First-principles data

orthorhombic PtRuPd<sub>2</sub>Si<sub>8</sub> [Pmm2], on the lattice of Co2RuPtSi8; DFT-PBEsol; density of states within about 0.4 eV of the Fermi energy: 0.186 states/eV per atom
V2RuCoSi2 [Pmn21]; WC; density of states within about 0.4 eV of the Fermi energy: 0.930 states/eV per atom